DFT results

According to PBE+D3, B1 SrTe has an atomic volume of 36.2 Å3/atom.